DFT results

HISS predicts that substitutional C on the O site in monoclinic hafnium oxide in No. 14 (3-fold Hf-coordinated O site, mean distance 2.08 Å, total magnetic moment 1 μB for q = +3 and 0 μB for q = +2) (remark: it has rearranged away from the named sites; one charge is never the lowest (negative U); the spin is unsure) has a configuration-coordinate difference ΔQ between the q = +3 and q = +2 equilibrium geometries of 2.38 amu^½ Å and a maximum atomic displacement between charge states +3 and +2 of 0.15 Å.